Calculated properties

We ran ωB97M-V//ωB97X-D3(BJ) on gaseous Fe(CO)4(NCMe) (name: (acetonitrile)tetracarbonyliron) (remark: not checked against measurements; the double hybrid and the other functionals disagree; the ion may have a lower form) and found that its adiabatic electron affinity (the anion is in loosely held pieces) is 1.51 eV.
When gaseous WO3 (name: tungsten trioxide) is calculated with ωB97M-V//ωB97X-D3(BJ), the adiabatic electron affinity is 3.60 eV.
When gaseous Co(CO)2(NO)(NCMe) (name: (acetonitrile)dicarbonyl(nitrosyl)cobalt) is calculated with r2SCAN-D4//ωB97X-D3(BJ) (remark: not checked against measurements; the ion may have a lower form), the adiabatic electron affinity (the anion is in loosely held pieces) is 1.36 eV.
We ran ωB97M-V//ωB97X-D3(BJ) on gaseous CoF(CO)3 (name: tricarbonylfluorocobalt) (remark: not checked against measurements; unsure, as CCSD(T) disagrees; a ground state's spin is unsure) and found that its adiabatic electron affinity is 1.37 eV.